Simulation summary

r²SCAN + Boltzmann transport with a constant relaxation time run on LaMg₂Cu₉ (P6₃/mmc, #194), at the r2SCAN equilibrium geometry (remark: this method missed its lab check on Hall coefficients for a constant mean free path) finished: ordinary weak-field Hall coefficient at 295 K (negative if electron-like) (field along a) = 3.45 ×10⁻¹⁰ m³/C, ordinary weak-field Hall coefficient at 295 K (negative if electron-like) (field along c) = -4.65 ×10⁻¹⁰ m³/C, ordinary weak-field Hall coefficient at 295 K (negative if electron-like) (averaged over directions) = 0.749 ×10⁻¹⁰ m³/C
PBEsol + Boltzmann transport with a constant mean free path run on Ca₂Ni₃Ge₂ (Pmma, #51), r2SCAN-optimized geometry with lattice parameters b < c < a (remark: the same calculation in r2SCAN missed its lab check; so anisotropic that a polycrystal's value can lie far from the mean) finished: ordinary weak-field Hall coefficient at 295 K (negative if electron-like) (field along a) = -4.04 ×10⁻¹⁰ m³/C, ordinary weak-field Hall coefficient at 295 K (negative if electron-like) (field along b) = 5.46 ×10⁻¹⁰ m³/C, ordinary weak-field Hall coefficient at 295 K (negative if electron-like) (field along c) = 1.95 ×10⁻¹⁰ m³/C, ordinary weak-field Hall coefficient at 295 K (negative if electron-like) (averaged over directions) = 1.12 ×10⁻¹⁰ m³/C
PBEsol + Boltzmann transport with electron-phonon scattering run on AuCu3-type YTl3 (Pm-3m) (remark: the same calculation in r2SCAN missed its lab check on Hall coefficients for a constant mean free path) finished: ordinary weak-field Hall coefficient at 295 K (negative if electron-like) = -2.51 ×10⁻¹⁰ m³/C, phonon-limited Hall mobility at 295 K = 16 cm²/(V s)
r²SCAN with spin–orbit coupling + Boltzmann transport with a constant relaxation time run on TlMo₆S₈ (R3̄, #148), at the r2SCAN equilibrium geometry (remark: the same calculation in r2SCAN missed its lab check on Hall coefficients for a constant mean free path) finished: ordinary weak-field Hall coefficient at 295 K (negative if electron-like) (field along a) = -13.3 ×10⁻¹⁰ m³/C, ordinary weak-field Hall coefficient at 295 K (negative if electron-like) (field along c) = -9.61 ×10⁻¹⁰ m³/C, ordinary weak-field Hall coefficient at 295 K (negative if electron-like) (averaged over directions) = -12.1 ×10⁻¹⁰ m³/C